DFT results

crystal & symmetry & system & method & remark & ω$_{max}$(Γ) [cm⁻¹] \\
\hline
Cu$_{2}$SnS$_{3}$ (dicopper tin trisulfide) & Imm2, orthorhombic & +2% equibiaxial strain in (001), other strain components zero & MACE-MPA-0 (machine-learned potential) & without LO-TO splitting & 309 \\
Cs$_{5}$F$_{4}$I & C2/m, monoclinic & - & r²SCAN+D4 & without LO-TO splitting & 207 \\